Q: What does PBE give for Ga2Sc3N5 (Immm, no. 71)?
A: The formation energy is -1.10 eV per atom.

Task: estimate the LDA result for rock-salt RbCl(001) (Fm-3m, no. 225) (13.1 Å film) (remark: doubtful: it includes the strain energy of another functional's geometry).
Answer: surface energy 0.17 J/m²